Q: What does DFT (PBEsol) give for Ta5Mo2 (C2/m)?
A: The density of electronic states g(E) within roughly 0.2 eV on either side of the Fermi level is 0.880 states/eV per atom, the G_VRH is 79.50 GPa, the VRH Young's modulus is 213.4 GPa, the Poisson's ratio (Voigt–Reuss–Hill average) is 0.342, the speed of sound (longitudinal, polycrystalline) is 4.642 km/s and the polycrystalline transverse sound velocity is 2.273 km/s.

Q: What does SevenNet-l3i5 (machine-learned potential) give for NbPt (P4/nmm) (on the lattice of NbCu)?
A: The C11 is 277.6 GPa, the C12 is 290.2 GPa, the C13 is 245.6 GPa, the C33 is 317.3 GPa and the C44 is 96.01 GPa.

Q: What does DFT (PBEsol) give for Na3P (Pm-3m)?
A: The C44 is 2.45 GPa, the Poisson's ratio (Voigt–Reuss–Hill average) is 0.297, the speed of sound (longitudinal, polycrystalline) is 4.737 km/s, the polycrystalline transverse sound velocity is 2.545 km/s and the Debye temperature from elastic constants is 245.9 K.

Q: What does PBEsol+DMFT give for CoNi4Al5 (P3m1)?
A: The maximum dynamically screened moment of a d shell in the paramagnetic state is 0.544 μB, the largest equal-time local magnetic moment of any d shell is 1.508 μB and the quasiparticle mass enhancement is 1.587.

Task: estimate the TM result for BaLa2Pt (R-3m).
Answer: ΔEf -0.41 eV/atom

Q: What does DFT (PBEsol) give for KNiRhCl6 (P-31m)?
A: The net spin moment is 0.17 Bohr magnetons per atom.

Task: estimate the DFT (PBEsol) result for IrHgS4 (P2/m).
Answer: Debye temperature from elastic constants 251.5 K

Task: estimate the DFT (r2SCAN) result for SrHOCl (P3m1).
Answer: ΔEf -2.32 eV/atom